Computed values

| Compound | Space group | Case | Method | Result |
|---|---|---|---|---|
| Sr2Pd2Au2As2BiSb | Imma, no. 74 | - | rVV10 | mean density of states in a window of roughly ±0.4 eV centred on EF 0.427 states/eV per atom |
| Y3NiAl3Ge2 | P31m, no. 157 | Ga(Ge), 1 in 6 | HISS+SOC | mean density of states in a window of roughly ±0.4 eV centred on EF 0.346 states/eV per atom |
| V3Ru | Cmcm, no. 63 | - | mBEEF | mean density of states in a window of roughly ±0.4 eV centred on EF 0.657 states/eV per atom |
| TiMnAl2 | P4/mmm, no. 123 | Cu(Mn), 1 in 8 | BEEF-vdW | mean density of states in a window of roughly ±0.4 eV centred on EF 0.743 states/eV per atom; DOS spin polarization near EF -20.29 %; total magnetic moment per cell 17.08 μB; largest local spin magnetic moment μ_spin 2.380 μB |